formula; symmetry; functional; result
In4MnLa; Pmma; DFT-r2SCAN; average volume per atom 25 Å3/atom
YCa14Ba; Amm2; DFT-r2SCAN; "closest Ca–Ca contact distance 3.87 Å; closest Ca–Y contact distance 3.87 Å; closest Ba–Ca contact distance 3.94 Å"
C13H16I2N4O; P-1; DFT-HSE06; calculated bandgap 2.8 eV
NbV4Mn5; P4/mmm; DFT-r2SCAN; "Nb 4d orbital occupancy per atom 4.5; mean energy of the filled niobium 4d states measured from the Fermi level -1.94 eV; V 3d orbital occupancy per atom 3.9; mean energy of the filled vanadium 3d states measured from the Fermi level -1.94 eV; Mn 3d orbital occupancy per atom 5.8; mean energy of the filled manganese 3d states measured from the Fermi level -2.45 eV"